* Li2NiF4 (space group I4/mmm): derived from harmonic phonons (r2SCAN+U, with PBE+U's Born charges) harmonic volumetric heat capacity at 298 K (r2SCAN+U) 3.55 MJ/(m³·K)
* trigonal Li$_5$VO$_2$F$_4$ (space group P$\bar{3}$m1, trigonal): derived from harmonic phonons (r2SCAN+U, with PBEsol+U's Born charges) harmonic volumetric heat capacity at 298 K (r2SCAN+U) 3.92 MJ/(m³·K)
* Li3FeMoO5 (lithium iron molybdenum oxide) (space group P-1, triclinic): derived from harmonic phonons (r2SCAN+U, with PBEsol+U's Born charges) harmonic volumetric heat capacity at 298 K (r2SCAN+U) 3.46 MJ/(m³·K)
* Li2CrO3 (space group C2/m): derived from harmonic phonons (r2SCAN+U, with PBEsol+U's Born charges) harmonic volumetric heat capacity at 298 K (r2SCAN+U) 3.61 MJ/(m³·K)